Computed values

Pt3PdGe2Si2 (space group Pm) by SevenNet-0 (machine-learned potential) => E_form -0.59 eV per atom